Computed values

TiGa$_{2}$Li$_{2}$GeO$_{8}$ (P222$_{1}$), interstitial H (H$_\text{i}$) by derived from HSE06, and from the study of a defect (r2SCAN, against HSE06's band edges, with one trapped carrier's self-interaction removed), and from the study of a defect (r2SCAN, against HSE06's band edges) -> ΔE$_{f}$(H⁺) for E$_{F}$ at the donor level of hydrogen 1.38 eV